Computed values

formula & system & method & result \\
\hline
H-terminated Si(100)-(2×1), one H per dimer atom & etch step (*Ge)(*Si)(*SiH)SiF + HF(g) + H2O(g) → (*Ge)(*Si)SiF2 + *SiH2 + H2O(g) (HF breaking the Si-Si dimer bond, with H2O as the proton's relay; Ge in place of one of the site's Si neighbours), 1.18 nm² cell & r²SCAN+rVV10 & zero-point correction to the activation barrier from the adsorbed state -0.04 eV; zero-point correction to the apparent activation barrier, measured from the separated reactants 0.12 eV; zero-point contribution to E_coads of both molecules before reaction 0.16 eV; zero-point energy correction to the reaction energy, from separated reactants to separated products 0.03 eV \\
clean Ge(001)-2×1 & reaction SiH3CH3(g) → SiH2CH3* + H* (dissociative adsorption) at the two atoms of one dimer (bare Ge and bare Ge), 2.56 nm² cell & r²SCAN+rVV10 & zero-point energy correction to the activation energy from the adsorbed state -0.05 eV; ΔZPE of the transition state relative to the separated reactants -0.03 eV; change in zero-point energy on adsorption, before reaction 0.02 eV; zero-point correction to ΔE_rxn, from the separated reactants to the product 0.02 eV \\
α-cristobalite SiO2(101) terminated by 4.9 non-geminal single silanol groups per nm² & reaction O-SiMe3* + AlMe2(OiPr) → O-AlMe(OiPr)* + SiMe4 (inhibitor's displacement; following O-H* + SiMe3(NMe2) → O-SiMe3* + HNMe2; the grafted Si is bonded to one O of the surface), 1.63 nm² cell & r²SCAN+rVV10 & zero-point energy correction to the activation energy from the adsorbed state -0.02 eV; ΔZPE of the transition state relative to the separated reactants 0.00 eV; change in zero-point energy on adsorption, before reaction 0.02 eV; zero-point energy correction to the reaction energy from the separated reactants to the separated products 0.04 eV \\
clean Si(001)-2×1 & reaction GeH4(g) → GeH3* + H* (dissociative adsorption) at neighbouring atoms of two dimers in one row (bare Ge and bare Ge), 2.36 nm² cell & r²SCAN+rVV10 & zero-point energy correction to the activation energy from the adsorbed state -0.05 eV; ΔZPE of the transition state relative to the separated reactants -0.03 eV; change in zero-point energy on adsorption, before reaction 0.01 eV \\